Calculated properties

* elementary step Ni(CH2CHCH2)2* → Ni(CH2CHCH2)* + CH2CHCH2* over the Ni/Si termination of NiSi(111) after deposition of 7.8 Ni atoms per nm², surface cell area 1.16 nm²: RPBE//rev-vdW-DF2 (remark: an adsorbed state may be short-lived; the barrier may be far too high, as the path may not begin at the reactant's lowest pose) activation barrier from the adsorbed reactant 0.55 eV
* the reaction Ni(CH2CHCH2)2* → Ni(CH2CHCH2)(CH2CHCH)* + H* on Ni-terminated δ-Ni2Si(100) (axes b < a < c) precovered with 6.7 CH3 per nm², 1.05 nm² cell: optB88-vdW//rev-vdW-DF2 (remark: the same calculation in rev-vdW-DF2 missed its lab check on clean surfaces' barriers; the surface itself rearranges; the layer rearranges into a higher form than its reference, and a lower one may exist; getting through the layer probably has a higher barrier) activation barrier from the adsorbed reactant 0.86 eV, energy of the transition state relative to the gas-phase reactant 0.20 eV